Simulation summary

When TiNbMo$_6$ (Amm2, orthorhombic) is calculated with sX-LDA, the average DOS within approximately ±0.2 eV of the Fermi level is 0.515 states/eV per atom.
We ran r2SCAN on AgAu$_2$Al (Cm, monoclinic) and found that its average DOS within approximately ±0.2 eV of the Fermi level is 0.224 states/eV per atom, its mean Fermi speed is 10.01 10⁵ m/s, its direction-averaged Drude plasma frequency is 6.627 eV and its direction-averaged ρλ is 12.96 10⁻¹⁶ Ω m².
When Hf4SnC2Se (P-6m2) is calculated with PBEsol, the formation energy from the elements is -1.05 eV/atom.
We ran SOGGA on La$_2$RhSe (R$\bar{3}$m, rhombohedral) and found that its average DOS within approximately ±0.2 eV of the Fermi level is 0.548 states/eV per atom and its mean Fermi speed is 4.557 10⁵ m/s.
We ran PET-OMat-S (machine-learned potential) on ZrTaV2Ge2 (P4mm) (remark: without LO-TO splitting) and found that its maximum zone-center phonon frequency (no LO-TO splitting) is 306 cm^-1.
We ran LDA on MoTiCN (R3m, rhombohedral) (external pressure of 7.5 GPa) and found that its volume per atom is 9.4 Å³ per atom.
When NiAg$_5$ (Cmmm, orthorhombic) (+1.5% biaxial (001) strain at constant perpendicular cell length) is calculated with r2SCAN, the lowest zone-centre optic mode frequency (negative when imaginary) is 83.15 cm^-1.
We ran PBEsol+DMFT on NaRhO$_2$ (R3m, rhombohedral) and found that its long-time d-shell moment in the paramagnet (maximum over sites) is 0.000 μB and its instantaneous d-shell moment (maximum over sites) is 0.990 μB.